Simulation summary

crystal & space group & method & remark & energy of mixing ΔE$_{mix}$ (reference states: ZrPt$_{2}$Si$_{2}$ and ZrPd$_{2}$Si$_{2}$, both in space group I4/mmm) [meV per atom] \\
\hline
Zr$_{2}$Pd$_{3}$PtSi$_{4}$ & C222 & MACE-MPA-0 (machine-learned potential) & doubtful & -13.16 \\